Calculations on Al2Mn3O12Si3 garnet with PBEsol yield an isotropic shear modulus of 83.3 GPa, an isotropic Young's modulus of 215 GPa, an isotropic Poisson's ratio of 0.288, an elastic constant C11 of 286 GPa, an elastic constant C12 of 110 GPa and an elastic constant C13 of 110 GPa. Measurements on it find a shear modulus of 93.35 GPa (garnet, single crystal, 298 K, Hill average of single-crystal constants, resonance), a Poisson's ratio of 0.274 (garnet, 298 K, Hill average from single-crystal constants, resonance), a C11 of 309.5 GPa (spessartite, garnet, single crystal, 298 K, 95 mol% spessartite) and a C12 of 113.5 GPa (spessartite, garnet, single crystal, 298 K, 95 mol% spessartite). Calculations on rutile (titanium dioxide) with optB86b-vdW yield an isotropic shear modulus of 109 GPa, an isotropic Young's modulus of 280 GPa, an isotropic Poisson's ratio of 0.289, an elastic constant C11 of 268 GPa, an elastic constant C12 of 193 GPa and an elastic constant C13 of 156 GPa. Experiment gives it a shear modulus of 111 GPa (rutile), a Young's modulus of 273 GPa (density 4200 kg/m3, read from graph), a Poisson's ratio of 0.28 (rutile), a C11 of 273 GPa (rutile, single crystal, 293 K), a C12 of 176 GPa (rutile, single crystal, 293 K) and a C13 of 146.6 GPa (rutile, single crystal). Calculations on B1 strontium telluride with B3LYP yield an isotropic shear modulus of 20.8 GPa, an isotropic Young's modulus of 51.1 GPa, an isotropic Poisson's ratio of 0.230, an elastic constant C11 of 70.2 GPa, an elastic constant C12 of 12.3 GPa and an elastic constant C13 of 12.3 GPa. Calculations on zircon-type cerium vanadate with HSE06 yield an isotropic shear modulus of 39.9 GPa, an isotropic Young's modulus of 107 GPa, an isotropic Poisson's ratio of 0.347, an elastic constant C11 of 200 GPa, an elastic constant C12 of 36.8 GPa and an elastic constant C13 of 78.6 GPa. Calculations on η-Ni3Ti [P63/mmc] with HSE06 yield an isotropic shear modulus of 108 GPa, an isotropic Young's modulus of 277 GPa, an isotropic Poisson's ratio of 0.283, an elastic constant C11 of 372 GPa, an elastic constant C12 of 142 GPa and an elastic constant C13 of 126 GPa. Calculations on K2Mg(CO3)2 (potassium magnesium carbonate) [R-3m] with r²SCAN+rVV10 yield an isotropic shear modulus of 26.6 GPa, an isotropic Young's modulus of 70.7 GPa, an isotropic Poisson's ratio of 0.331, an elastic constant C11 of 191 GPa, an elastic constant C12 of 59.1 GPa and an elastic constant C13 of 36.1 GPa. Calculations on bismuth-I with PBEsol yield an isotropic shear modulus of 17.9 GPa, an isotropic Young's modulus of 46.7 GPa, an isotropic Poisson's ratio of 0.303, an elastic constant C11 of 82.0 GPa, an elastic constant C12 of 26.5 GPa and an elastic constant C13 of 27.7 GPa. When it is measured, the shear modulus is 12.4 GPa (rhombohedral), the Young's modulus is 31.7 GPa (298 K), the Poisson's ratio is 0.33 (293 K, isotropic solid), the C11 is 62.8 GPa (trigonal, single crystal, 293 K), the C12 is 24.7 GPa (single crystal, 301 K, adiabatic) and the C13 is 24.7 GPa (single crystal, 295 K). With r²SCAN+D3, we obtain for orthorhombic iron diselenide an isotropic shear modulus of 106 GPa, an isotropic Young's modulus of 250 GPa, an isotropic Poisson's ratio of 0.181, an elastic constant C11 of 256 GPa, an elastic constant C12 of 44.2 GPa and an elastic constant C13 of 86.1 GPa. Calculations on cubic rubidium borohydride [F-43m] with PBE+D3 yield an isotropic shear modulus of 8.33 GPa, an isotropic Young's modulus of 21.0 GPa, an isotropic Poisson's ratio of 0.257, an elastic constant C11 of 35.5 GPa, an elastic constant C12 of 3.8 GPa and an elastic constant C13 of 3.8 GPa. With optB88-vdW, we obtain for Ca4LaO(BO3)3 (lanthanum calcium oxyborate) [Cm] an isotropic shear modulus of 39.8 GPa, an isotropic Young's modulus of 105 GPa, an isotropic Poisson's ratio of 0.325, an elastic constant C11 of 155 GPa, an elastic constant C12 of 66.7 GPa and an elastic constant C13 of 83.3 GPa.